Calculated properties

* I3Cl (P-1): r2SCAN+D4 D_calc 4.35 g/cm^3
* Cs2AgAlC6 (Amm2): r2SCAN meta-GGA D_calc 2.86 g/cm^3, cohesive energy 5.03 eV atom⁻¹
* gallium monosulfide (R3m): r2SCAN meta-GGA D_calc 3.75 g/cm^3, energy above the convex hull of competing phases -94 meV atom⁻¹, cohesive energy 3.67 eV atom⁻¹; vs expt.: GaS (hexagonal, P63/mmc): density = 3.8 g/cm³ (298 K)
* vacancy-ordered double perovskite cesium hexachloroplatinate(IV): r2SCAN meta-GGA D_calc 4.05 g/cm^3, energy above the convex hull of competing phases -200 meV atom⁻¹, cohesive energy 3.17 eV atom⁻¹; vs expt.: density = 4.197 g/cm³
* KCd4Bi3 (P4/mmm): r2SCAN meta-GGA D_calc 7.09 g/cm^3, energy above the convex hull of competing phases 5 meV atom⁻¹, cohesive energy 1.66 eV atom⁻¹, N(EF) 0.09 per eV per atom
* NiMn2F6 (C2/c): r2SCAN+U D_calc 4.26 g/cm^3, energy above the convex hull of competing phases 61 meV atom⁻¹
* lithium aluminium oxide (P63mc): r2SCAN meta-GGA D_calc 3.41 g/cm^3, energy above the convex hull of competing phases 20 meV atom⁻¹, cohesive energy 5.66 eV atom⁻¹; vs expt.: LiAlO2 (γ, P41212): density = 2.615 g/cm³
* Si2ClF7 (R3m): r2SCAN+D4 D_calc 2.08 g/cm^3, energy above the convex hull of competing phases 20 meV atom⁻¹
* SrSeO3 (Pnma): DFT (PBE) D_calc 4.12 g/cm^3, energy above the convex hull of competing phases 29 meV atom⁻¹, cohesive energy 4.59 eV atom⁻¹
* CaPtC2N2 (Immm): r2SCAN meta-GGA D_calc 4.67 g/cm^3, energy above the convex hull of competing phases 237 meV atom⁻¹, cohesive energy 5.87 eV atom⁻¹
* silver chromium thiophosphate (P2/c): DFT (PBE) D_calc 2.88 g/cm^3, energy above the convex hull of competing phases -19 meV atom⁻¹, cohesive energy 3.56 eV atom⁻¹
* KFeH3 (P63/mmc), no spin: DFT (PBE) D_calc 2.61 g/cm^3, cohesive energy 2.60 eV atom⁻¹
* Ag2TeI6 (Cc): r2SCAN meta-GGA D_calc 5.15 g/cm^3, cohesive energy 1.93 eV atom⁻¹
* Hg3O5S (R3m), non-spin-polarized: r2SCAN meta-GGA D_calc 8.19 g/cm^3, cohesive energy 2.92 eV atom⁻¹
* Cu3NaS3 (P-6m2): r2SCAN meta-GGA D_calc 4.29 g/cm^3, energy above the convex hull of competing phases 86 meV atom⁻¹, cohesive energy 3.55 eV atom⁻¹, N(EF) 0.49 per eV per atom
* MnCu2CaO6 (C2/m): r2SCAN+U D_calc 4.46 g/cm^3, energy above the convex hull of competing phases 50 meV atom⁻¹